Task: estimate the r²SCAN result for Ba2Ga2Si2Sr in Immm, #71.
Answer: EFG tensor eigenvalue Vzz for Si 1.57 ×10²¹ V/m² and ηQ(Si) 0.98

Task: estimate the r²SCAN result for Ge2RhY2 in C2/m, #12.
Answer: EFG tensor eigenvalue Vzz for Rh 8.41 ×10²¹ V/m² and ηQ(Rh) 0.36

Q: What does r²SCAN give for Al3CuPr in I4mm, #107?
A: The EFG tensor eigenvalue Vzz for Cu is 0.80 ×10²¹ V/m², the ηQ(Cu) is 0.00, the Cu NQCC (absolute value) is 4.25 MHz and the highest Cu NQR frequency is 2.13 MHz.

Task: estimate the r2SCAN+rVV10 result for CH3LaO7S in P4_3, #78.
Answer: EFG tensor eigenvalue Vzz for La -9.27 ×10²¹ V/m², ηQ(La) 0.46, La NQCC (absolute value) 46.2 MHz, highest La NQR frequency 9.67 MHz, EFG tensor eigenvalue Vzz for C 4.51 ×10²¹ V/m² and ηQ(C) 0.56

Q: What does r2SCAN+rVV10 give for CaCl4CuK in P2_1/m, #11?
A: The EFG tensor eigenvalue Vzz for K is -1.37 ×10²¹ V/m², the ηQ(K) is 0.39, the K NQCC (absolute value) is 2.00 MHz, the highest K NQR frequency is 1.02 MHz, the EFG tensor eigenvalue Vzz for Ca is 2.28 ×10²¹ V/m² and the ηQ(Ca) is 0.78.

Task: estimate the r2SCAN+rVV10 result for Br6PbRb2Tl2 in C2/m, #12.
Answer: EFG tensor eigenvalue Vzz for Rb -1.78 ×10²¹ V/m², ηQ(Rb) 0.96, Rb NQCC (absolute value) 5.74 MHz, highest Rb NQR frequency 3.28 MHz, EFG tensor eigenvalue Vzz for Tl 2.25 ×10²¹ V/m² and ηQ(Tl) 0.34

Task: estimate the r²SCAN result for Ba2EuUO6 in P21/c.
Answer: EFG tensor eigenvalue Vzz for Ba -7.84 ×10²¹ V/m², ηQ(Ba) 0.05, Ba NQCC (absolute value) 44.7 MHz and highest Ba NQR frequency 22.4 MHz

Task: estimate the r²SCAN result for GaYZn in P-6m2, #187.
Answer: EFG tensor eigenvalue Vzz for Ga 7.17 ×10²¹ V/m², ηQ(Ga) 0.00, Ga NQCC (absolute value) 29.7 MHz and highest Ga NQR frequency 14.8 MHz